DFT results

Nb2MnSi3 (space group P63/mmc) / r2SCAN / average QTAIM atomic volume of Nb 13.9 Å3 / average QTAIM atomic volume of Mn 11.7 Å3 / average QTAIM atomic volume of Si 13.6 Å3
Au2SbP2 (space group C2/m) / r2SCAN / average QTAIM atomic volume of Au 22.7 Å3 / average QTAIM atomic volume of Sb 24.7 Å3 / average QTAIM atomic volume of P 18.8 Å3
C14H18Cl4MoN2 (space group C2/m) / r2SCAN+rVV10 / average QTAIM atomic volume of N 12.1 Å3 / average QTAIM atomic volume of H 6.1 Å3 / average QTAIM atomic volume of Mo 11.9 Å3 / average QTAIM atomic volume of C 10.1 Å3 / average QTAIM atomic volume of Cl 30.2 Å3
FrSb (space group P2_12_12_1, orthorhombic) / r2SCAN+rVV10 / average QTAIM atomic volume of Fr 47.4 Å3 / average QTAIM atomic volume of Sb 48.9 Å3
Zr2Sc6O (space group C2/m, monoclinic) / r2SCAN / average QTAIM atomic volume of Sc 16.9 Å3 / average QTAIM atomic volume of Zr 36.3 Å3 / average QTAIM atomic volume of O 12.5 Å3
Pd20Sr3Ge6 (space group Fm-3m, cubic) / r2SCAN / average QTAIM atomic volume of Sr 16.5 Å3 / average QTAIM atomic volume of Pd 18.4 Å3 / average QTAIM atomic volume of Ge 12.5 Å3
Pd2AgF11 (space group Ibam, orthorhombic) / r2SCAN+rVV10 / average QTAIM atomic volume of Ag 18.0 Å3 / average QTAIM atomic volume of Pd 10.3 Å3 / average QTAIM atomic volume of F 14.7 Å3
U2LiO6 (space group Pnn2, orthorhombic) / r2SCAN+U / average QTAIM atomic volume of Li 3.2 Å3 / average QTAIM atomic volume of U 15.2 Å3 / average QTAIM atomic volume of O 15.8 Å3